Calculated properties

Crystal & Space group & Case & Functional & Computed energy gap [eV] \\
\hline
Ge4Se7O & #1 & - & evGW@r2SCAN & 2.8 \\
Al3PAs2 & #44 & - & HSE & 2.1 \\
Ge3N4 & - & (0001) film, about 8 Å thick, with Sb for the outermost N & HSEsol & 1.3 \\
TiV6Mo5 & #65 & (010) surface, 19.4 Å slab & r²SCAN & 0.0 \\
YGaI4 & #12 & - & HSE & 1.8 \\
CsRu2As2 & I4/mmm & (101) surface, 11.6 Å film & GGA-PBEsol & 0.0 \\
CoRhAs2 & P21/m & (010) surface, 3.5 Å film & GGA-PBEsol & 0.0 \\
CoPt2Cu & #123 & (110) surface, 5.7 Å slab & GGA-PBEsol & 0.0 \\
MgY2F8 & #12 & (010) surface, 10.5 Å slab & HISS & 9.3 \\
SiAsS & #2 & sheet, 2-layer slab & HSE03 & 2.0 \\
ordered Rb2S0.5Se0.5 & #123 & (101) surface, 4.5 Å slab & MS0 & 2.0 \\
TaNbO5 & #11 & - & GGA-PBEsol & 2.1 \\